compound; system; theory; remark; log10 of the uptake rate ratio of Ru(0001) to SiO2 at 250 °C; log10 of the uptake rate ratio of Ru(0001) to SiO2 at 400 °C; log10 of the uptake rate ratio of Ru(0001) to SiO2 at 550 °C
clean Ru(0001) vs. amorphous SiO2 with 4.1 OH/nm²; "initial uptake of MoCl5 after the inhibitor 3-hexyne (100 Pa; a layer with a one-molecule gap in each cell wherever it stays), precursor pressure at the surface 10 Pa"; transition-state theory on rev-vdW-DF2//r2SCAN+rVV10 (no better than guessing on published processes); "this method missed its lab check on sticking probabilities; first steps on ideal surfaces, not a film's selectivity; one patch of a glass that a learned potential made; the slab has a lower form; this approach missed its lab check on selectivity; uptake on Ru(0001) may be too high; uptake on SiO2 may be too low"; 2.0; 2.5; 2.8